When the reaction C3H9OSi* + H* → C3H10OSi at a full inhibitor layer of (dimethylamino)trimethylsilane (bound by SiMe3(NMe2) + H* → SiC3H9* + C2H7N; 2.8 per nm²) on amorphous SiO2 surface with an OH density of 4.1 nm⁻² (1.45 nm² surface unit cell) is calculated with ωB97M-V//r2SCAN+rVV10 (remark: r2SCAN+rVV10 missed its lab check on layers' densities and losses; a lower path may exist; an unconfirmed saddle; one patch of a glass that a learned potential made; the slab has a lower form), the ΔE‡ is 1.52 eV.